{"formula": "AlCl3 adsorbed on Si0.5Ge0.5(100)-(2×1), with one H on each dimer atom", "case": "coverage 0.82 per nm², intact", "xc": "HSE06-D3//r2SCAN+rVV10", "remark": "not checked against measurements; one random arrangement of the alloy; counts from the monomer, though the vapour can be largely dimers", "adsorption energy (negative if bound) [eV]": -0.99}
{"formula": "Al₂O₃(0001) (α phase, clean surface)", "case": "C atom (in CH3; bonded to 3 H, and to Al of the surface) of reacted SiMe3(OMe) (split into C3H9OSi (on Al and O) and CH3 (on Al)), adsorbed at an areal density of 0.73/nm²", "xc": "HSE06 ΔSCF on r2SCAN+rVV10 geometries", "remark": "its lab check passed, but had no case like this; other products may be lower", "C 1s core-level binding energy (CLBE, from the surface's pre-adsorption vacuum level, aligned to one measured peak) [eV]": 288.11}
{"formula": "gas-phase reaction Ni(CO)3(PEt3) → Ni(CO)3 + PEt3", "xc": "CCSD(T)//PBE0-D3(BJ)", "remark": "the program warned about an electronic state", "enthalpy of bond dissociation at 298 K [kJ/mol]": 163.0}
{"formula": "isolated slab with 5 metal-atom layers built from bulk P21/c HfO₂ in the (-101) orientation", "case": "no adsorbates", "xc": "HSE06 on r2SCAN+rVV10 geometries", "remark": "this method missed its lab check; the k-mesh can miss a band edge", "IP (bulk VBM, average of both sides) [eV]": 7.83}
{"formula": "amorphous Si₃N₄ with surface densities of 4.3 NH₂ and 4.3 NH per nm²", "case": "reaction N-H* + RuCp2 → N-Ru(C5H5)* + CpH (RuCp2 = bis(cyclopentadienyl)ruthenium) at a full inhibitor layer of acetic acid (bound by AcOH + NH2* → C2H3O2* + NH3; 4.3 per nm²), at a gas pressure of 10 Pa, in a 1.16 nm² simulation cell", "xc": "transition-state theory on optB88-vdW//r2SCAN+rVV10", "remark": "not checked against measurements; its edge-sharing tetrahedra may be unusually reactive; one patch of a glass that a learned potential made; the slab has a lower form; with estimated vibrations", "Arrhenius activation energy E_a with the adsorbed state as initial state, T = 250 °C [eV]": 3.19, "common logarithm of the forward reaction rate coefficient (per second, from the adsorbed state) at 250 °C": -19.0, "log10 of the reverse rate constant in s⁻¹ at 250 °C": 4.3, "E_a for desorption of the gaseous product (Arrhenius, 250 °C) [eV]": 1.13, "log10(k_des/s⁻¹) of the gaseous product at 250 °C": 7.4, "log10 of the reaction probability at 250 °C": -27.4}
{"formula": "cubic BAs", "sg": "F-43m", "case": "Si on B's site", "xc": "r2SCAN with HSE06 band edges + a hydrogenic model with r2SCAN's band mass", "remark": "this method missed its lab check", "(0/+) donor level above the valence band [eV]": 1.78, "donor ionization energy (0/+) [eV]": 0.05}
{"formula": "gas-phase dissociative ionization e⁻ + AlCl(NEtMe) → AlCl⁺ + NEtMe + 2 e⁻", "xc": "r2SCAN-D4//ωB97X-D3(BJ)", "remark": "not checked against measurements", "0 K thermochemical threshold energy [eV]": 10.97}
{"formula": "amorphous InGaZnO4 of low density (4.75 g/cm³)", "case": "Ga atom (bonded to 4 O; 3.63 Å from the defect) at an O vacancy (charge +2; the missing O was bonded to 2 In and 1 Ga; nearest metals Ga at 1.7 Å, In at 2.5 Å, In at 2.7 Å, Zn at 3.1 Å and In at 3.4 Å)", "xc": "HSE06 on r2SCAN geometries", "remark": "such values missed their lab check; a learned potential made the glass", "nuclear quadrupole coupling constant C_Q of ⁷¹Ga [MHz]": -29.8}
{"formula": "CoSi₂(111) (clean, Si-Co-Si termination)", "case": "etch step HCl(g) → Cl (on 1 Si) + H (on 1 Co and 1 Si) (HCl breaking its H-Cl bond), surface area of 1.10 nm² per cell", "xc": "r2SCAN+rVV10", "ΔE_ZPE for the barrier measured from the adsorbed state [eV]": -0.08, "ZPE(TS) − ZPE(separated reactants) [eV]": -0.06, "ZPE correction to the adsorption energy before reaction [eV]": 0.02, "zero-point energy correction to the reaction energy, from separated reactants to product [eV]": 0.04}
{"formula": "co-substituted layered hexagonal Al₀.₆₇Sc₀.₃₃N (no buckling allowed) with Ti at a cation fraction of 4.17% and C at an anion fraction of 4.17%", "case": "fully relaxed Al₃₀Sc₁₆Ti₂C₂N₄₆ supercell, one special quasi-random structure", "xc": "DFT (PBEsol)", "remark": "not checked against measurements", "ΔE relative to wurtzite [meV per formula unit]": 34.1}
{"formula": "Ge-O bond breaking by HF₂⁻(aq) in GeO₂ modeled as a Ge(OH)₃-OGe(OH)₃ cluster", "case": "with 3 extra explicit water molecules and 1 M etchant, via an associative route", "xc": "LC-ωPBE-D3(BJ)/SMD//B3LYP-D4", "remark": "this method missed its lab check", "Gibbs energy ΔG of the post-reactive complex relative to the reactants at infinite separation (25 °C) [kJ/mol]": 16.2}
{"formula": "gaseous ZnEt2(OH2)", "case": "name: aquadiethylzinc", "xc": "binary-encounter-Bethe (BEB) theory on Hartree-Fock orbitals with an ωB97M-V threshold", "remark": "not checked against measurements", "total electron-impact ionization cross section at 10 eV [Å²]": 0.350, "total electron-impact ionization cross section at 12 eV [Å²]": 0.945, "total electron-impact ionization cross section at 15 eV [Å²]": 2.44, "total electron-impact ionization cross section at 20 eV [Å²]": 5.92, "total electron-impact ionization cross section at 30 eV [Å²]": 11.2, "total electron-impact ionization cross section at 50 eV [Å²]": 15.6}